Task: estimate the r2SCAN result for Pd6PtGa [P4/mmm].
Answer: bulk modulus B_0 192 GPa

Task: estimate the r2SCAN result for Ti2NbP [Cmcm].
Answer: bulk modulus B_0 173 GPa

Task: estimate the r2SCAN+rVV10 result for rhombohedral Mg6Sb5 [R-3c, no. 167].
Answer: bulk modulus B_0 44 GPa

Q: What does r2SCAN give for cubic Ge3As4 [P-43m, no. 215]?
A: The bulk modulus B_0 is 55 GPa.